Simulation summary

According to HSE06, triclinic BeHgZn2Te2Se2 (space group P1) has a formation energy of -0.59 eV atom⁻¹.
According to r2SCAN, tetragonal RhRu$_4$ (space group I4/m, tetragonal) has a theoretical band-gap energy of 0.00 eV.
According to PET-OMat-S (machine-learned potential), NbRh2Co (space group P4/mmm) has a formation energy of -0.37 eV atom⁻¹.
According to MS-B86bl, Al5NAs2Sb2 (space group Cm) (at 1 GPa) has a reflectance R at λ = 589 nm of 29.67 %, a RI at 589 nm of 3.365, an optical extinction coefficient at a wavelength of 589 nm of 0.292, a RI at 193 nm of 1.282 and an optical extinction coefficient at a wavelength of 193 nm of 2.491.
According to SCAN+rVV10, cubic perovskite NbBaO$_3$ has an electronic DOS in a window of about ±0.2 eV centered on the Fermi energy of 0.249 states/eV per atom.
At the PBEsol level, trigonal IrNiCsCl$_6$ (space group P312, trigonal) shows a lowest q = 0 optical phonon frequency ν$_{opt}$ (minus sign if imaginary) of 40.71 1/cm.
According to G0W0+BSE, tetragonal sodium carbide (space group I4$_1$/acd, tetragonal) has a binding energy E$_b$ of the lowest-energy direct exciton of 1.542 eV, a first bright exciton energy E$_X$ of 5.418 eV and a BSE refractive index at 589 nm of 1.625.
According to PBEsol, orthorhombic PbAlFe$_{14}$ (space group Cmmm, orthorhombic) has a net magnetization of 1.91 μB per atom.